First-principles data

Formula	Space group	Functional	Average interband dielectric loss factor ε″ over the 800–2500 nm band
monoclinic RhNi$_3$As$_8$	P2/m, #10	r2SCAN meta-GGA	26
tetragonal Ga$_7$InCa$_2$	P-4m2, #115	r2SCAN meta-GGA	24
hexagonal Ni$_2$SbSe$_2$	P6$_3$/mmc, #194	r2SCAN+rVV10	30
tetragonal Al$_5$CrZr	P4/mmm, #123	r2SCAN meta-GGA	20
orthorhombic AuPt$_4$	Immm, #71	r2SCAN meta-GGA	80
Ti6MoZn5	Cmmm	r2SCAN meta-GGA	31
orthorhombic Ni$_2$La$_3$Si$_3$	Cmcm, #63	r2SCAN meta-GGA	30
tetragonal AuCu$_2$SiS$_4$	I-42m, #121	r2SCAN meta-GGA	7.2
Mg2RhAu6	C2/m	r2SCAN meta-GGA	33
orthorhombic Ta$_2$NiCaN$_4$	Cmcm, #63	r2SCAN meta-GGA	12
orthorhombic Al$_2$Pd$_5$Ba	Immm, #71	r2SCAN meta-GGA	29
hexagonal Co$_3$MnSc$_2$	P6$_3$/mmc, #194	r2SCAN meta-GGA	47